Calculated properties

DFT (PBEsol) run on TlSe-type In0.5Ga0.5Te [I4/mcm], Co_In center, 1 in 8 (remark: doubtful: the cell's symmetry or starting geometry may have kept it from a lower structure) finished: energy of substitution = 3.2 eV
DFT (PBEsol) run on Zn5PdSc2 [P21/m], Hf_Sc center (10-fold site), 1 in 8 finished: energy of substitution = 0.5 eV
HSE06 hybrid DFT run on Ga2S2Te [I41md], Ag_Ga center, 1 in 12 (remark: doubtful: it includes the strain energy of another functional's geometry) finished: energy of substitution = 2.5 eV
DFT (PBEsol) run on Al4PtCo3 [P4/mmm], Zn_Al center, 1 in 16 finished: energy of substitution = 1.0 eV
DFT (PBEsol) run on Pd6YLa [P4/mmm], Ta_Y center, 1 in 4 (remark: doubtful) finished: energy of substitution = 1.1 eV
DFT (PBEsol) run on Rb4Au2SbBi [Amm2], Mn_Au center, 1 in 8 finished: energy of substitution = 1.8 eV
optB88-vdW run on Y3C [Immm], Zr_Y center (site 1 of 2), 1 in 27 (remark: doubtful: it includes the strain energy of another functional's geometry) finished: energy of substitution = -0.1 eV
r²SCAN+SOC run on Nb5Si3 [P63/mcm], Ge substituting for Si, 1 in 12 (remark: doubtful: it includes the strain energy of another functional's geometry) finished: energy of substitution = 0.3 eV
r2SCAN meta-GGA run on Cu3Au-type InPt3, Ga_Pt center, 1 in 24 finished: energy of substitution = -0.9 eV
DFT-LDA run on SnAlV6 [Pm-3], Cd_Al center, 1 in 4 (remark: doubtful: it includes the strain energy of another functional's geometry) finished: energy of substitution = 1.7 eV
r2SCAN meta-GGA run on epsilon-MoO3, Cd_Mo center, 1 in 8 (remark: doubtful: it includes the strain energy of another functional's geometry) finished: energy of substitution = 10.4 eV
BEEF-vdW run on CuY8As3Te4 [R-3m], Se_Te center (site 1 of 2), 1 in 8 finished: energy of substitution = -0.7 eV
r²SCAN+rVV10 run on CuNi4Ta [F-43m], Al_Ni center, 1 in 16 (remark: doubtful: it includes the strain energy of another functional's geometry) finished: energy of substitution = -0.5 eV
DFT (PBEsol) run on TiZr4HfN6 [P4mm], C_N center (site 6 of 6), 1 in 24 finished: energy of substitution = 1.7 eV
HSE06 hybrid DFT run on chalcopyrite CdGeP2 [I-42d], Te substituting for P, 1 in 16 (remark: doubtful: it includes the strain energy of another functional's geometry) finished: energy of substitution = 1.2 eV
r2SCAN meta-GGA run on Zn2Si2As3Sb [C2], Se substituting for Sb, 1 in 4 finished: energy of substitution = 0.1 eV
HSE06 hybrid DFT run on ordered Sn0.1875Si0.3125Ge0.5 [R3m], As_Ge center (site 5 of 8), 1 in 24 finished: energy of substitution = 0.7 eV
r2SCAN meta-GGA run on beta-Y2Si2O7, Ba_Y center, 1 in 6 finished: energy of substitution = 4.9 eV
DFT-LDA run on SnSi7C2Ge6 [Cm], P_C center (4-fold site), 1 in 6 (remark: doubtful: it includes the strain energy of another functional's geometry) finished: energy of substitution = -1.3 eV
DFT (PBEsol) run on rhombohedral AlLaO3, K_La center, 1 in 8 finished: energy of substitution = 8.1 eV
r2SCAN meta-GGA run on tetragonal GeO2, Na_Ge center, 1 in 16 finished: energy of substitution = 7.9 eV
SOGGA11 run on cubic Laves phase YCo2 [Fd-3m], Lu substituting for Y, 1 in 8 finished: energy of substitution = -0.2 eV
r2SCAN meta-GGA run on Hf5Si3 [P63/mcm], Bi_Si center, 1 in 12 finished: energy of substitution = 2.2 eV
HSE06 hybrid DFT run on Hf3Sc2N4 [P-3m1], W_Hf center (3-fold site), 1 in 12 finished: energy of substitution = 1.4 eV